Simulation summary

| formula | space group | functional | result |
|---|---|---|---|
| Br4LiSb | P2/m, monoclinic | DFT-HSE06 | computed least direct gap 2.74 eV |
| ordered Hg0.5Zn0.5S | R3m, rhombohedral | DFT-HSE06 | computed least direct gap 1.39 eV; computed band gap with spin-orbit coupling 1.38 eV |